First-principles data

| formula | space group | case | method | remark | defect formation energy [eV] |
|---|---|---|---|---|---|
| LaYNb2O8 | C2 | neutral Cu interstitial, 24-atom cell, from the pure elements | DFT-PBE | - | 3.95 |
| Ga3Al2As4Sb | R3m | neutral Ga monovacancy (site 1 of 3), 30-atom cell, from the pure elements | PET-OMat-S (machine-learned potential) | - | 1.56 |
| barium monoferrite (BaFe2S4) | I4/m | neutral Fe self-interstitial, 28-atom cell, from the pure elements | DFT-PBE | - | 0.95 |
| MgC4H4O4 | C2 | neutral O vacancy (site 2 of 2), 26-atom cell, from the pure elements | DFT-r2SCAN | doubtful: it includes the strain energy of another functional's geometry | 4.98 |
| K2TaNbO6 | P4/mmm | neutral H interstitial, 40-atom cell, from the pure elements | DFT-PBE | doubtful: it includes the strain energy of another functional's geometry | 3.34 |
| Cd3BeS2Se2 | Cmm2 | neutral F interstitial, 32-atom cell, from the pure elements | r2SCAN+D3(BJ)-ATM | - | -1.95 |
| Hf3W3C5 | Cm | neutral C monovacancy (site 2 of 3), 33-atom cell, from the pure elements | DFT-PBEsol | - | 1.09 |
| Nb2AsP | Imm2 | neutral Nb monovacancy (next to 4 As and 2 P), under +2% of biaxial strain in the (001) plane ({001} on the underlying tetragonal axes), 36-atom cell, from the pure elements | DFT-PBEsol | doubtful: it includes the strain energy of another functional's geometry | 4.18 |
| Ga3AsSb2 | P3m1 | neutral Ga interstitial, 24-atom cell, from the pure elements | MACE-MPA-0 (machine-learned potential) | - | 1.38 |
| Ti2CoNi3Si6 | Amm2 | neutral Ni antisite on the Si site (next to 2 Co, 2 Ni, 4 Si and 2 Ti), 24-atom cell, from the pure elements | DFT-PBEsol | - | 1.33 |
| Mo3WS8 | Imm2 | neutral S monovacancy (site 4 of 4), 24-atom cell, from the pure elements | PET-OMAD-S+D3(BJ) (machine-learned potential) | - | 3.65 |
| HfTi5N6 | C2/m | neutral Ti monovacancy (site 2 of 3), 24-atom cell, from the pure elements | DFT-PBEsol | - | 3.99 |
| ZrTaC2 | P4/mmm | neutral Ta monovacancy, 32-atom cell, from the pure elements | DFT (LDA) | doubtful: it includes the strain energy of another functional's geometry | 6.45 |
| MgCdTe2 | R3m | neutral Cd-on-Te antisite (next to 1 Cd and 3 Mg), under -2% of biaxial strain in the (0001) plane ({111} on the underlying cubic axes), 28-atom cell, from the pure elements | DFT-r2SCAN | doubtful: it includes the strain energy of another functional's geometry | 4.26 |
| VCoSi | F-43m | neutral Co monovacancy, 24-atom cell, from the pure elements | DFT-r2SCAN | doubtful: it includes the strain energy of another functional's geometry | 3.29 |
| Ge2Sb4SeTe7 | P1 | neutral Se antisite on the Ge site (site 2 of 2), 28-atom cell, from the pure elements | DFT-r2SCAN | doubtful: it includes the strain energy of another functional's geometry | 0.80 |
| beta-indium(II) selenide | P6_3/mmc | neutral Se monovacancy, under +1.5% of biaxial strain in the (0001) plane, 32-atom cell, In-rich | DFT (LDA) | doubtful: it includes the strain energy of another functional's geometry | 1.71 |
| TaNb2CN2 | P-6m2 | neutral Nb antisite on the Ta site, under +1.5% of biaxial strain in the (0001) plane (on the ordered crystal's own axes), 24-atom cell, from the pure elements | DFT-PBEsol | - | -0.05 |
| Y2AlSi2 | C2/m | neutral Al-on-Y antisite, 35-atom cell, from the pure elements | MACE-MPA-0 (machine-learned potential) | - | 2.62 |
| GaAl5N3As3 | P3m1 | neutral Al antisite on the As site (next to 1 Al and 3 Ga), 48-atom cell, from the pure elements | DFT-PBEsol | - | 1.30 |
| 2H-gallium(III) phosphide | - | neutral Ga monovacancy, 36-atom cell, Ga-rich | MACE-MPA-0 (machine-learned potential) | - | 2.71 |
| Pt2GeSi | Pmc2_1 | neutral Ge monovacancy, 32-atom cell, from the pure elements | DFT-r2SCAN | - | 0.60 |
| inverse perovskite barium lithium hydride | - | neutral H monovacancy, 40-atom cell, from the pure elements | DFT-r2SCAN | doubtful: it includes the strain energy of another functional's geometry | 1.37 |
| InGaAlSb3 | P3m1 | neutral Sb vacancy (next to 3 Al and 1 Ga), 24-atom cell, from the pure elements | DFT-PBEsol | - | 2.98 |
| B20 CoSi | P213 | neutral Co vacancy, 32-atom cell, Co-rich | rSCAN | doubtful: it includes the strain energy of another functional's geometry | 1.21 |
| WGe2SiO8 | Immm | neutral Si antisite on the Ge site, 24-atom cell, from the pure elements | DFT-PBEsol | doubtful: it includes the strain energy of another functional's geometry | -2.63 |
| AlSb | F-43m | neutral Sb vacancy, 32-atom cell, Sb-rich | DFT-PBEsol | - | 3.63 |
| B1 zinc(II) oxide | - | neutral Zn monovacancy, 32-atom cell, Zn-rich | AM05 | doubtful: it includes the strain energy of another functional's geometry | 4.52 |
| CsGeI3 | R3m | neutral Cs vacancy, 45-atom cell, from the pure elements | r2SCAN+rVV10 | doubtful: it includes the strain energy of another functional's geometry | 4.28 |
| AsSbSe3 | Pnma | neutral As monovacancy, 40-atom cell, from the pure elements | r2SCAN+rVV10 | doubtful: it includes the strain energy of another functional's geometry | 2.31 |
| carborundum | Cm | neutral Si monovacancy (site 5 of 5), 30-atom cell, Si-rich | MACE-MPA-0 (machine-learned potential) | - | 2.42 |
| Cd4ZnTe5 | Cm | neutral Cd monovacancy (site 4 of 4), 30-atom cell, from the pure elements | PBEsol+D3 | doubtful: it includes the strain energy of another functional's geometry | 2.48 |